{"compound": "Hf0.5Zr0.5O2 in the tetragonal P42/nmc structure with Be replacing 3.12% of the cations, charge-balanced by vacancies on 1.56% of the O sites", "system": "unstressed, disorder represented by a single Zr16Hf15BeO63 quasirandom cell", "method": "r²SCAN+rVV10", "effective coordination number of Be": 3.9, "mean bond length of Be [Å]": 1.667, "effective coordination number of Hf": 6.5, "mean bond length of Hf [Å]": 2.126, "effective coordination number of Zr": 6.5, "mean bond length of Zr [Å]": 2.146}
{"compound": "(001) rs-MgO/rs-BeO SL", "system": "m = 3 and n = 1 cation layers, stress σ = 0, P21", "method": "r²SCAN+rVV10", "remark": "not checked against measurements; functionals give different space groups", "effective coordination number of Be": 2.9, "largest displacement of Be from its ideal site [Å]": 0.64, "largest displacement of O from its ideal site [Å]": 0.30}
{"compound": "polar orthorhombic (Pca21) Hf0.5Zr0.5O2 with Be on 3.12% of the cation sites and compensating vacancies on 1.56% of the O sites", "system": "(111) film, -2% epitaxial strain, one Zr16Hf15BeO63 SQS supercell", "method": "r²SCAN+rVV10", "effective coordination number of Be": 3.7, "mean bond length of Be [Å]": 1.691, "effective coordination number of Hf": 6.7, "mean bond length of Hf [Å]": 2.114, "effective coordination number of Zr": 6.7, "mean bond length of Zr [Å]": 2.133}
{"compound": "BeO (wurtzite), Zn content 4.17% of cation sites", "system": "unstressed, disorder represented by a single Be46Zn2O48 quasirandom cell", "method": "r²SCAN+rVV10", "effective coordination number of Be": 4.0, "mean bond length of Be [Å]": 1.648, "effective coordination number of Zn": 4.0, "mean bond length of Zn [Å]": 1.884, "effective coordination number of O": 3.9, "mean bond length of O [Å]": 1.651}
{"compound": "BeO (wurtzite), Mg content 8.33% of cation sites", "system": "unstressed, disorder represented by a single Be44Mg4O48 quasirandom cell", "method": "r²SCAN+rVV10", "effective coordination number of Be": 4.0, "mean bond length of Be [Å]": 1.652, "effective coordination number of Mg": 4.0, "mean bond length of Mg [Å]": 1.881, "effective coordination number of O": 3.8, "mean bond length of O [Å]": 1.659}
{"compound": "ZrO2 in the tetragonal P42/nmc structure with Be replacing 3.12% of the cations, charge-balanced by vacancies on 1.56% of the O sites", "system": "on a (111) polar-phase template at 0% epitaxial strain, in its own energetically favored orientation, one Zr31BeO63 quasirandom configuration", "method": "r²SCAN+rVV10", "effective coordination number of Be": 3.9, "mean bond length of Be [Å]": 1.671, "effective coordination number of Zr": 6.6, "mean bond length of Zr [Å]": 2.147, "effective coordination number of O": 3.2, "mean bond length of O [Å]": 2.122}
{"compound": "HfO2:Be (3.12 cat%) in the monoclinic P21/c phase with compensating V_O on 1.56% of sites", "system": "on a (001) polar-phase template at 0% epitaxial strain, in its own energetically favored orientation, one Hf31BeO63 quasirandom configuration", "method": "r²SCAN+rVV10", "effective coordination number of Be": 3.0, "mean bond length of Be [Å]": 1.571, "effective coordination number of Hf": 6.6, "mean bond length of Hf [Å]": 2.124, "effective coordination number of O": 3.3, "mean bond length of O [Å]": 2.096}
{"compound": "(111) rs-MgO/rs-BeO SL", "system": "C2/m symmetry, alternating blocks of 5 and 1 cation planes, mechanically free", "method": "r²SCAN+rVV10", "remark": "not checked against measurements", "effective coordination number of Be": 3.6, "largest displacement of Be from its ideal site [Å]": 0.88, "largest displacement of O from its ideal site [Å]": 0.75}